rhombohedral Hg4S2SeTe (space group R3m, rhombohedral) / PBE / mean atomic volume: 30 Å^3/atom